Calculated properties

compound  space group  system  theory  remark  result
Bi2O2(SeO4)  #68  vacant bismuth site  HSE06  further charges may be stable  (2+/+) CTL above the VBM 0.53 eV
V2O2(CN2)  #164  -  r²SCAN with spin–orbit coupling  -  magneto-crystalline anisotropy energy density K_MCA -0.25 MJ/m³; anisotropy energy E_ani -0.056 meV per magnetic atom
CrNi5Pt2  #55  -  r²SCAN  -  volume 12 Å3/atom
Ag4AuSb  Pm  197Au Mössbauer spectrum  r²SCAN  -  quadrupolar splitting for Au -0.07 mm/s
Au (100)/monolayer BiOI junction  -  -  r²SCAN+rVV10 with HSE06 band edges  this method failed a lab check: a barrier's change between two contacts, against spectra  Ec − EF at the interface -0.392 eV
CaPdAu2  #166  197Au Mössbauer spectrum  r²SCAN  -  quadrupolar splitting for Au -2.84 mm/s; main component Vzz of the EFG tensor at Au -25.1 ×10²¹ V/m²; (Vxx − Vyy)/Vzz at the Au site 0.65
CaYAuTe3  #63  -  r²SCAN+rVV10  -  main component Vzz of the EFG tensor at Au 7.86 ×10²¹ V/m²; (Vxx − Vyy)/Vzz at the Au site 0.60; magnitude of the Au quadrupole coupling constant 104 MHz; max. NQR freq. (Au) 55.0 MHz
Ge2TeS  #11  -  r²SCAN with spin–orbit coupling  The undoped crystal's own electrons and holes change the coefficient by 10 μV/K or more up to 10¹⁸ per cm³ at 600 K and up to 10¹⁹ at 900 K, and the second set's often at heavier doping and lower temperature too. Those values hang on the gap, and on giving electrons and holes the same relaxation time. r2SCAN usually makes a gap too narrow. HSE06 gives these bands a gap of 0.83 eV  S (undoped, third-best conducting axis, 600 K) 122 uV/K; S (undoped, third-best conducting axis, 900 K) -28 uV/K
Nb2Br8Cl  #2  -  r²SCAN+rVV10 shifted to the HSE06 gap  -  long-wavelength limit of the optical refractive index n∞ 2.88; electronic contribution to the dielectric constant 8.81; index of refraction at 589 nm 2.40; long-wavelength birefringence 1.590; Δn(589 nm) 1.003; photon energy hν at the 1 per micron onset of direct absorption 0.71 eV
TeO2 (101) (P4_12_12) deposited on ThNiSn (100) (F-43m)  -  -  r²SCAN+rVV10  -  interface dipole barrier 0.19 eV
Ag2InTeSe4  I-4m2  -  r²SCAN  -  luminous transmittance T_lum for a 10 nm thin film 32 %
CuNbO3  #12  copper self-interstitial, in the growth that favours it most  r²SCAN with HSE06 band edges  further charges may be stable  formation energy ΔEf with the Fermi level at the center of the bandgap 0.72 eV
CuCrZrSe4  Imma  -  r²SCAN with spin–orbit coupling  -  Cr orbital magnetic moment (spin quantization axis along b) 0.004 μ_B; Cr orbital moment for magnetization along the a axis 0.004 μ_B
Bi2O3 (11-1) (P2_1/c)/MgBr2 (0001) (P-3m1)  -  -  r²SCAN+rVV10 with HSE06 band edges  this method missed its lab check  conduction band lineup (Bi2O3 measured from MgBr2) -0.28 eV
ZnGe(As1−xPx)2 (x = 0.107)  #122  random alloy  HSE06  -  theoretical band gap bowing parameter 0.14 eV
ScO1.29N0.14 gate dielectric on 4H-SiC  -  -  r²SCAN with hybrid band edges  a learned potential made the glass; this method failed a lab check: barrier for electrons  conduction band offset (ScO1.29N0.14 minus 4H-SiC) 0.236 eV